Relaxed structures from a DFT study of Cr on Ga's site at the threading edge (a-type) dislocation in GaN (P63mc)

They can include metastable forms and reference structures, such as a clean host or a free molecule. Learned potentials proposed many of the starting structures, and made any amorphous part.

The defect in the dipole's cell (CrGa339N340, net moment 3 μB), relaxed in r2SCAN:
680
Lattice="27.1075 0 -0.0001 1.6682 27.6389 -0.0003 0 0 10.3674" pbc="T T T"
Ga 19.48 0.195 0.004
Ga 22.839 0.232 0.003
Ga 16.118 0.286 0.003
Ga 26.235 0.377 0.001
Ga 12.718 0.48 0.002
Ga 2.538 0.551 0.001
Ga 5.941 0.692 0.001
Ga 9.314 0.666 0.002
Ga 17.839 2.939 -0.001
Ga 21.154 2.91 -0.001
Ga 7.633 3.456 0
Ga 13.758 17.233 -0.001
Ga 10.707 17.378 0
Ga 18.469 19.72 0.018
Ga 23.853 19.692 0.017
Ga 26.862 19.931 0.001
Ga 15.453 19.957 0.002
Ga 2.869 20.083 0
Ga 12.347 20.101 0.001
Ga 6.028 20.167 0
Ga 9.197 20.173 0
Ga 24.717 22.513 0.004
Ga 17.563 22.554 0.006
Ga 28.109 22.716 0
Ga 4.325 22.849 -0.001
Ga 14.193 22.761 0.001
Ga 7.614 22.906 0
Ga 10.893 22.877 0
Ga 19.432 25.137 0.011
Ga 22.846 25.109 0.011
Ga 16.01 25.341 0.005
Ga 26.274 25.276 0.004
Ga 2.572 25.455 0.002
Ga 12.623 25.53 0.002
Ga 5.944 25.586 0.001
Ga 9.281 25.616 0.001
Ga 21.117 22.349 0.062
N 21.167 19.448 1.671
N 18.025 8.427 1.944
N 21.158 8.381 1.943
N 24.297 8.431 1.943
N 14.93 8.564 1.945
N 27.403 8.573 1.943
N 3.318 8.797 1.934
N 11.913 8.778 1.938
N 6.134 9.195 1.886
N 9.095 9.175 1.889
N 19.626 11.175 1.933
N 22.694 11.173 1.932
N 16.587 11.309 1.936
N 25.739 11.306 1.935
N 1.626 11.535 1.935
N 13.597 11.53 1.937
N 4.561 11.829 1.921
N 10.667 11.818 1.923
N 7.618 11.942 1.917
N 21.159 13.917 1.915
N 18.145 14.037 1.924
N 24.177 14.024 1.922
N 15.176 14.288 1.936
N 27.149 14.28 1.934
N 3.02 14.524 1.933
N 12.202 14.523 1.934
N 6.071 14.66 1.932
N 9.158 14.659 1.932
N 19.678 16.716 1.903
N 22.643 16.697 1.9
N 16.753 17.04 1.932
N 25.568 17.019 1.93
N 1.455 17.243 1.938
N 13.762 17.255 1.94
N 4.513 17.384 1.94
N 7.614 17.433 1.94
N 10.711 17.39 1.941
N 18.421 19.783 1.943
N 23.9 19.757 1.941
N 26.885 19.945 1.939
N 15.43 19.973 1.942
N 2.879 20.085 1.945
N 12.338 20.106 1.947
N 6.03 20.165 1.947
N 9.194 20.173 1.948
N 19.481 0.171 1.97
N 22.836 0.203 1.969
N 16.122 0.259 1.971
N 26.233 0.343 1.965
N 12.722 0.45 1.969
N 2.535 0.517 1.966
N 9.315 0.643 1.973
N 5.941 0.669 1.972
N 17.839 2.918 1.963
N 21.153 2.889 1.962
N 24.483 2.947 1.961
N 14.498 3.034 1.965
N 0.749 3.083 1.962
N 11.096 3.234 1.97
N 4.168 3.271 1.968
N 7.634 3.444 1.982
N 19.527 5.625 1.955
N 22.787 5.632 1.954
N 16.264 5.698 1.958
N 26.068 5.716 1.956
N 12.962 5.849 1.963
N 2.286 5.876 1.961
N 5.702 6.149 1.972
N 9.559 6.121 1.974
N 21.128 22.319 2.02
N 17.56 22.544 1.97
N 24.724 22.505 1.967
N 14.188 22.745 1.962
N 28.115 22.695 1.959
N 4.327 22.831 1.957
N 7.613 22.891 1.957
N 10.89 22.863 1.959
N 19.438 25.112 1.981
N 22.843 25.085 1.98
N 26.275 25.247 1.968
N 16.012 25.315 1.97
N 2.571 25.423 1.963
N 12.625 25.507 1.967
N 5.942 25.561 1.964
N 9.281 25.595 1.965
Ga 19.759 18.539 2.494
Ga 22.562 18.515 2.492
Ga 19.49 2.023 2.593
Ga 16.147 2.109 2.594
Ga 22.827 2.052 2.592
Ga 26.197 2.181 2.593
Ga 12.76 2.297 2.596
Ga 2.494 2.357 2.595
Ga 5.926 2.529 2.598
Ga 9.335 2.505 2.599
Ga 21.157 4.732 2.59
Ga 17.879 4.762 2.591
Ga 24.445 4.788 2.59
Ga 0.661 4.918 2.59
Ga 14.578 4.877 2.591
Ga 4.055 5.109 2.595
Ga 11.203 5.076 2.596
Ga 7.643 5.311 2.635
Ga 16.431 7.537 2.591
Ga 19.577 7.466 2.59
Ga 22.742 7.471 2.589
Ga 25.898 7.553 2.59
Ga 1.9 7.699 2.591
Ga 13.332 7.677 2.593
Ga 4.911 7.91 2.591
Ga 10.319 7.889 2.593
Ga 21.159 10.214 2.586
Ga 18.069 10.263 2.588
Ga 24.253 10.265 2.587
Ga 15.022 10.406 2.589
Ga 27.308 10.413 2.588
Ga 3.196 10.637 2.585
Ga 12.031 10.623 2.587
Ga 6.114 10.983 2.585
Ga 9.114 10.97 2.586
Ga 19.623 12.998 2.58
Ga 22.694 12.996 2.579
Ga 16.593 13.143 2.584
Ga 25.732 13.137 2.583
Ga 1.607 13.378 2.584
Ga 13.616 13.376 2.586
Ga 4.579 13.64 2.587
Ga 10.646 13.632 2.588
Ga 7.615 13.742 2.588
Ga 21.156 15.721 2.567
Ga 24.188 15.842 2.572
Ga 18.133 15.858 2.573
Ga 15.19 16.133 2.585
Ga 27.135 16.122 2.584
Ga 3.022 16.351 2.588
Ga 12.199 16.352 2.589
Ga 6.075 16.479 2.589
Ga 9.152 16.479 2.59
Ga 16.86 18.88 2.594
Ga 25.458 18.854 2.592
Ga 1.369 19.076 2.588
Ga 13.844 19.091 2.59
Ga 4.474 19.213 2.589
Ga 10.748 19.22 2.59
Ga 7.614 19.262 2.589
Ga 19.199 21.507 2.582
Ga 23.084 21.471 2.579
Ga 26.494 21.745 2.582
Ga 15.801 21.779 2.584
Ga 2.707 21.908 2.586
Ga 12.503 21.933 2.588
Ga 5.985 21.995 2.588
Ga 9.242 22.004 2.589
Ga 21.136 24.189 2.603
Ga 24.604 24.335 2.592
Ga 17.674 24.378 2.593
Ga 28.021 24.522 2.591
Ga 14.273 24.58 2.592
Ga 4.286 24.664 2.59
Ga 7.616 24.728 2.591
Ga 10.932 24.7 2.591
Ga 22.83 26.947 2.595
Ga 19.456 26.975 2.595
Ga 26.233 27.086 2.593
Ga 16.052 27.16 2.594
Ga 2.534 27.258 2.593
Ga 5.932 27.406 2.593
Ga 9.29 27.444 2.594
Ga 12.651 27.354 2.594
Ga 7.609 8.457 2.716
N 19.699 18.487 4.433
N 22.617 18.464 4.43
N 21.158 4.747 4.548
N 17.881 4.776 4.549
N 24.443 4.806 4.547
N 0.655 4.941 4.549
N 16.438 7.532 4.536
N 19.579 7.466 4.537
N 22.741 7.473 4.536
N 25.89 7.551 4.534
N 1.88 7.688 4.53
N 13.35 7.664 4.533
N 4.875 7.884 4.52
N 10.354 7.861 4.523
N 7.607 8.16 4.509
N 21.159 10.206 4.528
N 18.063 10.25 4.529
N 24.258 10.254 4.528
N 15.014 10.386 4.53
N 27.315 10.395 4.528
N 3.205 10.618 4.525
N 12.021 10.601 4.528
N 6.128 10.941 4.503
N 9.099 10.925 4.505
N 19.615 12.982 4.517
N 22.701 12.98 4.516
N 16.575 13.12 4.523
N 25.749 13.116 4.521
N 1.623 13.356 4.527
N 13.598 13.352 4.529
N 4.595 13.617 4.52
N 10.63 13.608 4.522
N 7.614 13.721 4.517
N 21.155 15.699 4.495
N 18.109 15.828 4.506
N 24.21 15.814 4.504
N 15.177 16.11 4.529
N 27.147 16.101 4.527
N 3.033 16.333 4.529
N 12.188 16.333 4.531
N 6.079 16.466 4.529
N 9.147 16.465 4.529
N 25.454 18.836 4.529
N 16.862 18.859 4.532
N 1.367 19.065 4.536
N 13.846 19.077 4.538
N 4.474 19.208 4.538
N 10.749 19.213 4.539
N 7.614 19.258 4.538
N 2.703 21.921 4.55
N 5.984 22.006 4.548
N 9.244 22.013 4.549
N 19.49 2.043 4.557
N 16.146 2.133 4.558
N 22.828 2.076 4.556
N 26.198 2.213 4.554
N 12.757 2.326 4.561
N 2.495 2.39 4.559
N 9.331 2.528 4.569
N 5.927 2.553 4.569
N 14.583 4.894 4.552
N 4.049 5.135 4.559
N 11.207 5.1 4.561
N 7.639 5.323 4.593
N 19.209 21.527 4.567
N 23.07 21.496 4.563
N 15.81 21.79 4.557
N 26.484 21.76 4.555
N 12.508 21.942 4.551
N 21.136 24.201 4.582
N 17.673 24.407 4.565
N 24.603 24.367 4.563
N 14.273 24.605 4.558
N 28.02 24.553 4.555
N 4.287 24.69 4.554
N 7.618 24.748 4.554
N 10.932 24.721 4.555
N 19.454 26.997 4.566
N 22.83 26.97 4.565
N 26.235 27.12 4.558
N 16.048 27.19 4.562
N 2.537 27.293 4.557
N 5.935 27.434 4.559
N 12.647 27.381 4.562
N 9.29 27.468 4.561
Ga 19.664 16.689 5.148
Ga 22.655 16.672 5.146
Ga 19.48 0.196 5.187
Ga 22.839 0.233 5.186
Ga 16.118 0.287 5.187
Ga 26.236 0.379 5.185
Ga 12.717 0.481 5.186
Ga 2.538 0.552 5.185
Ga 5.941 0.692 5.185
Ga 9.314 0.666 5.185
Ga 17.839 2.939 5.183
Ga 21.154 2.911 5.183
Ga 24.485 2.973 5.182
Ga 0.749 3.114 5.181
Ga 14.497 3.06 5.182
Ga 4.168 3.305 5.181
Ga 11.094 3.266 5.182
Ga 7.633 3.456 5.184
Ga 19.53 5.635 5.179
Ga 22.786 5.643 5.178
Ga 16.269 5.707 5.178
Ga 26.064 5.729 5.176
Ga 2.279 5.889 5.172
Ga 12.969 5.858 5.173
Ga 9.556 6.145 5.17
Ga 5.704 6.178 5.169
Ga 18.026 8.421 5.179
Ga 21.159 8.378 5.178
Ga 24.296 8.426 5.178
Ga 14.934 8.549 5.181
Ga 27.399 8.56 5.179
Ga 3.309 8.776 5.178
Ga 11.921 8.755 5.18
Ga 6.164 9.138 5.157
Ga 9.063 9.117 5.159
Ga 19.622 11.164 5.176
Ga 22.697 11.162 5.176
Ga 16.577 11.291 5.179
Ga 25.748 11.289 5.177
Ga 1.635 11.513 5.176
Ga 13.587 11.507 5.178
Ga 4.58 11.801 5.173
Ga 10.647 11.789 5.174
Ga 7.617 11.918 5.172
Ga 21.158 13.902 5.17
Ga 18.132 14.014 5.175
Ga 24.189 14.003 5.174
Ga 15.161 14.264 5.176
Ga 27.164 14.257 5.175
Ga 3.037 14.502 5.178
Ga 12.185 14.5 5.18
Ga 6.078 14.645 5.179
Ga 9.151 14.643 5.179
Ga 16.745 17.015 5.178
Ga 25.575 16.996 5.177
Ga 1.462 17.225 5.181
Ga 13.754 17.235 5.183
Ga 4.518 17.373 5.182
Ga 7.613 17.426 5.182
Ga 10.706 17.378 5.183
Ga 18.461 19.748 5.164
Ga 23.855 19.724 5.16
Ga 26.869 19.936 5.186
Ga 15.445 19.961 5.187
Ga 2.872 20.084 5.184
Ga 12.344 20.102 5.185
Ga 6.029 20.167 5.183
Ga 9.196 20.174 5.184
Ga 21.126 22.333 5.226
Ga 24.717 22.529 5.191
Ga 17.566 22.565 5.192
Ga 28.11 22.718 5.184
Ga 4.325 22.85 5.183
Ga 14.193 22.763 5.185
Ga 7.614 22.906 5.183
Ga 10.893 22.878 5.184
Ga 19.434 25.137 5.195
Ga 22.846 25.111 5.194
Ga 16.009 25.344 5.189
Ga 26.277 25.28 5.189
Ga 2.573 25.456 5.186
Ga 12.623 25.531 5.186
Ga 5.944 25.586 5.184
Ga 9.281 25.617 5.185
Ga 21.165 19.195 5.311
N 26.233 0.343 7.149
N 2.535 0.517 7.15
N 17.839 2.918 7.147
N 21.153 2.889 7.146
N 24.483 2.947 7.145
N 14.498 3.034 7.149
N 0.749 3.083 7.146
N 19.527 5.625 7.139
N 22.787 5.632 7.138
N 16.264 5.698 7.141
N 26.068 5.716 7.14
N 12.962 5.849 7.146
N 2.286 5.876 7.144
N 18.025 8.427 7.128
N 21.158 8.381 7.127
N 24.297 8.431 7.127
N 14.93 8.564 7.128
N 27.403 8.573 7.126
N 3.318 8.797 7.118
N 11.913 8.778 7.121
N 6.134 9.195 7.07
N 9.095 9.175 7.073
N 19.626 11.176 7.116
N 22.693 11.174 7.115
N 16.587 11.309 7.12
N 25.739 11.306 7.119
N 1.626 11.535 7.119
N 13.598 11.53 7.121
N 4.561 11.829 7.104
N 10.667 11.818 7.107
N 7.618 11.942 7.101
N 21.159 13.92 7.099
N 18.146 14.036 7.109
N 24.177 14.023 7.107
N 15.177 14.288 7.12
N 27.149 14.28 7.117
N 3.02 14.524 7.117
N 12.202 14.523 7.118
N 6.071 14.66 7.115
N 9.158 14.659 7.116
N 19.676 16.719 7.072
N 22.645 16.699 7.068
N 16.755 17.039 7.119
N 25.567 17.018 7.116
N 1.454 17.243 7.122
N 13.762 17.255 7.124
N 4.513 17.384 7.123
N 7.614 17.433 7.124
N 10.711 17.39 7.125
N 21.169 19.48 7.113
N 23.897 19.75 7.093
N 18.424 19.776 7.098
N 26.889 19.948 7.125
N 15.426 19.975 7.128
N 2.879 20.086 7.129
N 12.337 20.106 7.131
N 6.031 20.165 7.131
N 9.194 20.173 7.131
N 14.188 22.746 7.145
N 28.115 22.695 7.143
N 4.327 22.831 7.141
N 7.613 22.891 7.141
N 10.89 22.863 7.142
N 2.571 25.423 7.147
N 5.942 25.561 7.147
N 9.281 25.595 7.149
N 19.481 0.17 7.154
N 22.835 0.203 7.152
N 16.123 0.258 7.154
N 12.722 0.449 7.153
N 9.316 0.643 7.156
N 5.941 0.669 7.155
N 11.096 3.234 7.153
N 4.168 3.271 7.152
N 7.634 3.444 7.166
N 5.702 6.149 7.156
N 9.559 6.121 7.158
N 21.13 22.315 7.185
N 17.564 22.539 7.157
N 24.72 22.5 7.155
N 19.438 25.11 7.165
N 22.843 25.084 7.164
N 26.274 25.245 7.153
N 16.014 25.313 7.155
N 12.625 25.507 7.15
Ga 21.156 15.725 7.747
Ga 19.703 18.513 7.746
Ga 22.62 18.487 7.741
Ga 19.49 2.022 7.777
Ga 16.147 2.109 7.777
Ga 22.827 2.051 7.776
Ga 26.197 2.181 7.777
Ga 12.76 2.296 7.779
Ga 2.494 2.357 7.779
Ga 5.926 2.529 7.782
Ga 9.335 2.505 7.783
Ga 21.157 4.732 7.774
Ga 17.879 4.762 7.774
Ga 24.445 4.788 7.773
Ga 0.661 4.918 7.774
Ga 14.578 4.876 7.775
Ga 4.055 5.109 7.779
Ga 11.203 5.076 7.78
Ga 7.643 5.311 7.818
Ga 16.431 7.537 7.775
Ga 19.577 7.466 7.773
Ga 22.742 7.471 7.773
Ga 25.898 7.553 7.773
Ga 1.9 7.699 7.775
Ga 13.332 7.677 7.776
Ga 4.911 7.91 7.775
Ga 10.319 7.889 7.777
Ga 21.159 10.214 7.77
Ga 18.069 10.263 7.772
Ga 24.253 10.265 7.771
Ga 15.022 10.406 7.773
Ga 27.308 10.413 7.772
Ga 3.196 10.637 7.769
Ga 12.031 10.623 7.77
Ga 6.114 10.983 7.769
Ga 9.114 10.97 7.77
Ga 19.624 12.998 7.765
Ga 22.693 12.995 7.764
Ga 16.593 13.143 7.769
Ga 25.733 13.137 7.768
Ga 1.606 13.378 7.768
Ga 13.616 13.376 7.769
Ga 4.579 13.64 7.771
Ga 10.646 13.632 7.772
Ga 7.615 13.742 7.771
Ga 24.186 15.838 7.761
Ga 18.135 15.855 7.762
Ga 15.19 16.133 7.769
Ga 27.135 16.122 7.768
Ga 3.021 16.351 7.772
Ga 12.2 16.352 7.773
Ga 6.075 16.479 7.773
Ga 9.152 16.479 7.774
Ga 16.859 18.885 7.767
Ga 25.459 18.859 7.764
Ga 1.371 19.076 7.773
Ga 13.842 19.09 7.775
Ga 4.475 19.213 7.773
Ga 10.748 19.22 7.774
Ga 7.614 19.261 7.773
Ga 19.21 21.49 7.756
Ga 23.069 21.451 7.755
Ga 26.492 21.746 7.766
Ga 15.802 21.78 7.768
Ga 2.707 21.908 7.77
Ga 12.503 21.933 7.771
Ga 5.985 21.995 7.772
Ga 9.242 22.004 7.773
Ga 21.136 24.181 7.777
Ga 24.601 24.33 7.777
Ga 17.676 24.374 7.777
Ga 28.021 24.522 7.775
Ga 14.274 24.58 7.776
Ga 4.286 24.664 7.774
Ga 7.616 24.728 7.775
Ga 10.932 24.7 7.775
Ga 22.83 26.946 7.778
Ga 19.456 26.974 7.779
Ga 26.232 27.084 7.777
Ga 16.053 27.159 7.778
Ga 2.534 27.258 7.777
Ga 5.932 27.406 7.777
Ga 9.29 27.444 7.777
Ga 12.651 27.354 7.778
Ga 7.609 8.457 7.9
N 19.49 2.042 9.741
N 16.146 2.132 9.742
N 22.828 2.075 9.739
N 26.198 2.212 9.738
N 12.758 2.325 9.745
N 2.495 2.39 9.742
N 21.158 4.747 9.732
N 17.881 4.775 9.733
N 24.443 4.806 9.731
N 0.654 4.94 9.733
N 14.583 4.893 9.735
N 4.049 5.135 9.742
N 11.207 5.1 9.744
N 16.438 7.532 9.72
N 19.579 7.465 9.72
N 22.741 7.473 9.72
N 25.89 7.551 9.718
N 1.88 7.689 9.714
N 13.351 7.664 9.716
N 4.874 7.884 9.704
N 10.354 7.861 9.707
N 7.607 8.16 9.693
N 18.063 10.25 9.713
N 21.159 10.205 9.711
N 24.258 10.254 9.712
N 15.015 10.387 9.714
N 27.314 10.396 9.712
N 3.205 10.618 9.709
N 12.022 10.601 9.712
N 6.128 10.941 9.687
N 9.099 10.925 9.689
N 19.615 12.98 9.701
N 22.701 12.978 9.7
N 16.579 13.123 9.708
N 25.746 13.119 9.706
N 1.623 13.356 9.711
N 13.599 13.352 9.713
N 4.594 13.618 9.704
N 10.63 13.608 9.706
N 7.615 13.721 9.701
N 21.155 15.692 9.673
N 18.13 15.838 9.694
N 24.19 15.822 9.691
N 15.182 16.109 9.712
N 27.144 16.099 9.71
N 3.031 16.333 9.713
N 12.19 16.333 9.715
N 6.079 16.466 9.713
N 9.148 16.465 9.713
N 19.742 18.481 9.667
N 22.581 18.458 9.66
N 25.442 18.83 9.707
N 16.877 18.855 9.711
N 1.362 19.063 9.72
N 13.851 19.075 9.723
N 4.473 19.207 9.722
N 10.751 19.213 9.723
N 7.614 19.258 9.722
N 15.808 21.787 9.74
N 26.484 21.755 9.738
N 2.702 21.92 9.734
N 12.508 21.94 9.735
N 5.984 22.006 9.732
N 9.244 22.013 9.732
N 17.676 24.398 9.749
N 24.598 24.355 9.747
N 14.273 24.603 9.742
N 28.019 24.551 9.739
N 4.287 24.689 9.738
N 7.618 24.748 9.738
N 10.932 24.72 9.739
N 19.454 26.996 9.75
N 22.83 26.968 9.749
N 26.233 27.116 9.742
N 16.049 27.188 9.745
N 2.536 27.292 9.741
N 5.935 27.434 9.743
N 12.648 27.381 9.745
N 9.29 27.467 9.744
N 9.332 2.528 9.753
N 5.927 2.553 9.752
N 7.639 5.323 9.777
N 19.217 21.497 9.752
N 23.058 21.456 9.751
N 21.135 24.198 9.762
Cr 21.173 19.59 10.194
Ga 6.164 9.138 10.341
Ga 9.063 9.117 10.343
Ga 24.484 2.973 10.365
Ga 0.749 3.114 10.365
Ga 14.497 3.06 10.366
Ga 4.168 3.305 10.365
Ga 11.094 3.265 10.366
Ga 19.53 5.635 10.363
Ga 22.786 5.643 10.362
Ga 16.269 5.706 10.361
Ga 26.064 5.728 10.36
Ga 2.279 5.889 10.355
Ga 12.969 5.859 10.357
Ga 9.556 6.145 10.354
Ga 5.704 6.178 10.353
Ga 18.026 8.421 10.363
Ga 21.159 8.378 10.362
Ga 24.296 8.426 10.362
Ga 14.935 8.55 10.364
Ga 27.398 8.561 10.362
Ga 3.309 8.776 10.362
Ga 11.921 8.755 10.364
Ga 19.622 11.163 10.36
Ga 22.697 11.162 10.36
Ga 16.579 11.293 10.362
Ga 25.747 11.291 10.361
Ga 1.635 11.513 10.36
Ga 13.588 11.507 10.361
Ga 4.58 11.801 10.357
Ga 10.647 11.789 10.358
Ga 7.617 11.918 10.356
Ga 21.158 13.901 10.352
Ga 18.137 14.022 10.357
Ga 24.184 14.01 10.356
Ga 15.162 14.263 10.36
Ga 27.163 14.257 10.359
Ga 3.036 14.502 10.362
Ga 12.186 14.5 10.363
Ga 6.078 14.645 10.362
Ga 9.151 14.643 10.363
Ga 19.695 16.707 10.354
Ga 22.626 16.689 10.352
Ga 16.754 17.009 10.359
Ga 25.568 16.989 10.357
Ga 1.459 17.223 10.365
Ga 4.517 17.373 10.366
Ga 7.613 17.425 10.366
